Crystal, System, Functional, Remark, C_Q (e²qQ/h) of ¹¹⁵In [MHz]
amorphous In2O3, "In atom (bonded to 5 O; 3.30 Å from the defect) at an O vacancy holding two H (charge 0; as two H on metals; the missing O was bonded to 4 In; nearest metals In at 2.1 Å, In at 2.2 Å, In at 2.4 Å, In at 2.9 Å and In at 3.9 Å)", HSE06 on r2SCAN geometries, "such values missed their lab check, which had only other elements; a learned potential made the glass", -126